DFT results

Q: What does r²SCAN give for NaCrAsO (space group Pmma)?
A: The intensity reflection coefficient at 450 nm is 33 %, the intensity reflection coefficient at 550 nm is 30 %, the intensity reflection coefficient at 633 nm is 30 % and the intensity reflection coefficient at 650 nm is 30 %.

Task: estimate the HSE06 result for Bi2CdS4 (space group C2/m, No. 12).
Answer: theoretical direct gap E_g^dir 2.14 eV, theoretical E_gap with SO coupling 1.51 eV and theoretical E_g^dir (with SOC) 1.68 eV

Q: What does HSE06 give for FeCrIrO6 (space group P-31c, No. 163)?
A: The theoretical band-gap energy is 0.52 eV.

Task: estimate the r²SCAN result for the 121Sb Mössbauer spectrum of Pd12Al3Sb (space group P4/mmm, No. 123).
Answer: antimony isomer shift referenced to InSb 0.24 mm/s, Sb Mössbauer quadrupole coupling constant e²qQ -1.81 mm/s, Sb-site V_zz 4.13 ×10²¹ V/m² and EFG asymmetry parameter η at the Sb site 0.00

Q: What does r2SCAN+rVV10 give for Tl2PbCeI8 (space group P2/m, No. 10)?
A: The theoretical band-gap energy is 0.36 eV.

Task: estimate the r²SCAN result for BaPd4BiAs2 (space group P4/mmm, No. 123).
Answer: bulk modulus K 73 GPa

Q: What does r²SCAN give for MnPt6Au (space group P4/mmm, No. 123)?
A: The ΔE_f is -0.24 eV/atom.

Task: estimate the r2SCAN+rVV10 result for PdNpCl6 (space group C2/m, No. 12).
Answer: d_NN(Pd–Cl) 2.34 Å and d_NN(Np–Cl) 2.51 Å

Task: estimate the r²SCAN result for Ba3Pd3Al (space group Cmcm, No. 63).
Answer: CIELAB lightness 74, a* 0.00, CIE 1976 b* coordinate 6 and CIELAB chroma 6

Task: estimate the r²SCAN result for ScZrMnSi2 (space group C2/m).
Answer: ΔE_f -0.79 eV/atom

Task: estimate the r²SCAN result for Ca2Ga3Sn (space group Cm).
Answer: reflectance trough wavelength 620 nm and R_min at the reflectivity dip 50 %

Task: estimate the r²SCAN result for Rh5IrPt2 (space group I4/mmm, No. 139).
Answer: d_NN(Rh–Ir) 2.67 Å, NN Rh–Rh separation 2.67 Å and NN Pt–Pt separation 2.71 Å

Q: What does r²SCAN give for Sc2ZrRh5Ge2 (space group P4/mbm)?
A: The number of electrons in occupied 3d states per Sc atom is 1.7, the E_F-referenced center of mass of the occupied Sc 3d partial DOS is -2.46 eV, the number of electrons in occupied 4d states per Zr atom is 2.8, the E_F-referenced center of mass of the occupied Zr 4d partial DOS is -2.73 eV, the number of electrons in occupied 4d states per Rh atom is 8.4 and the E_F-referenced center of mass of the occupied Rh 4d partial DOS is -2.93 eV.

Task: estimate the r²SCAN result for Nb3NiSi3 (space group C2/m, No. 12).
Answer: Ni-site V_zz 3.01 ×10²¹ V/m², EFG asymmetry parameter η at the Ni site 0.22, abs(C_Q) for Ni 11.8 MHz and highest Ni NQR frequency 5.94 MHz

Task: estimate the r²SCAN result for CaCu2Ga5 (space group Immm).
Answer: C11 134 GPa, C12 51.8 GPa, C13 30.7 GPa, C22 158 GPa, C23 58.0 GPa and C33 136 GPa

Q: What does r2SCAN+U give for K2LiMnO4 (space group C2/m, No. 12)?
A: The d_NN(Mn–O) is 1.69 Å, the d_NN(Li–O) is 1.93 Å and the d_NN(K–O) is 2.64 Å.

Q: What does r²SCAN give for Ni9PdPt2 (space group P4/mmm, No. 123)?
A: The magnetic moment at the Pd site is 0.29 Bohr magnetons and the magnetic moment at the Pt site is 0.37 Bohr magnetons.

Q: What does r2SCAN+rVV10 give for Tl4Ce3ScS8 (space group R-3m, No. 166)?
A: The d_NN(Sc–S) is 2.66 Å, the d_NN(Ce–S) is 2.83 Å and the d_NN(Tl–S) is 3.19 Å.

Q: What does r²SCAN give for CrCo (space group Cm)?
A: The number of electrons in occupied 3d states per Cr atom is 5.2, the E_F-referenced center of mass of the occupied Cr 3d partial DOS is -2.14 eV, the number of electrons in occupied 3d states per Co atom is 7.7 and the E_F-referenced center of mass of the occupied Co 3d partial DOS is -2.73 eV.

Q: What does r2SCAN shifted to the HSE06 gap give for Ba2Ta2O7 (space group C2/m, No. 12)?
A: The n_∞ is 1.75, the high-frequency dielectric constant is 3.06, the n(589 nm) is 1.78, the Δn(λ → ∞) is 0.057, the optical anisotropy Δn (589 nm) is 0.060 and the Abbe coefficient is 43.

Task: estimate the r2SCAN shifted to the HSE06 gap result for FrY(SeO4)2 (space group P-3, No. 147).
Answer: n_∞ 1.62, high-frequency dielectric constant 2.61, n(589 nm) 1.63, Δn(λ → ∞) 0.017, optical anisotropy Δn (589 nm) 0.017 and Abbe coefficient 56

Q: What does r²SCAN give for Gd6SeO12 (space group R-3, No. 148)?
A: The average electron effective mass is 1.10 m_0.

Q: What does r2SCAN+rVV10 give for NiSbSe4 (space group P2/m)?
A: The d ln M/d ln V is 2.09 and the inverse volume compressibility is 32.4 GPa.

Task: estimate the r²SCAN result for Ca3Zn2Si2 (space group C2/m).
Answer: intensity reflection coefficient at 450 nm 48 %, intensity reflection coefficient at 550 nm 50 %, intensity reflection coefficient at 633 nm 48 % and intensity reflection coefficient at 650 nm 47 %